Simulation summary

crystal & symmetry & method & remark & result \\
\hline
LiNbPtCd & F4̄3m & PBEsol & doubtful & average electronic part of the relative permittivity 27.86; static refractive index n(0) averaged over directions 5.279 \\
InAl₃As₄ & I4/mmm & PBEsol & without LO-TO splitting & highest optical phonon frequency at Γ 288 1/cm \\